r2SCAN on r2SCAN+rVV10 geometries gives a free-standing (111) film of 5 cation layers cut from polar orthorhombic (Pca21) HfO2 (polar axis c, 1×2 cell, with 1 × (F⁻ added on the positive face and O replaced by F on the negative face) per 90 Å² cell) (remark: not checked against measurements) an energy of the parent bulk crystal relative to the bulk monoclinic (P21/c) phase of 61.7 meV per cation and a vacuum-level shift on going from the negatively to the positively polarised face of -0.71 eV.

r2SCAN+rVV10 gives a vacuum-separated ZrO₂ (110) slab containing 6 cation planes and constructed from the tetragonal structure (space group P42/nmc) (clean surfaces, (1×2) surface unit cell, relaxed under symmetry constraints, indices of the 3.6 × 3.6 × 5.2 Å bulk cell) (remark: not checked against measurements) an energy of the parent bulk crystal relative to the bulk monoclinic (P21/c) phase of 60.9 meV per cation.

r2SCAN+rVV10 predicts that a vacuum-separated Hf₀.₅Zr₀.₅O₂ (110) slab containing 6 cation planes and constructed from the tetragonal structure (space group P42/nmc) (cations ordered in alternating Hf and Zr planes, 2 H₂O added to each face of the 26 Å² surface cell, Miller indices for a 3.6 × 3.6 × 5.2 Å cell) (remark: not checked against measurements) has an energy of the parent bulk crystal relative to the bulk monoclinic (P21/c) phase of 94.9 meV per cation.